DFT results

formula & functional & remark & result \\
\hline
amorphous Si64Al31Ca5 oxynitride with 12% N & r2SCAN+rVV10 & a learned potential made the glass & density ρ 2.672 g cm⁻³; elastic modulus 110 GPa; mean coordination of the cations 4.20; bond length (mean) 1.755 Å; formation energy -2.79 eV per atom \\
amorphous zirconium aluminum silicon oxynitride (Zr0.55Al0.25Si0.2O1.184N0.461) & r2SCAN with HSE06's shift & a learned potential made the glass & computed optical band gap (Tauc) 3.88 eV; RI at 633 nm 2.151 \\